According to TM, SnPb2SiSb4 in #82 has a cell volume per atom of 27.0 Å³ per atom.